Q: What does DFT (LDA) give for Co<sub>2</sub>ZrAs<sub>2</sub> (I4/mmm) (same cell size and shape as ZrCo<sub>2</sub>P<sub>2</sub>)?
A: The density of states within about 0.2 eV of the Fermi level is 0.501 states/eV per atom, the spin polarisation near the Fermi level is -17.14 % and the largest spin moment on one atom is 0.494 μB.

Task: estimate the MVS result for CaLaAsTe (R3m).
Answer: hole mass (harmonic mean over directions) 0.654 m_e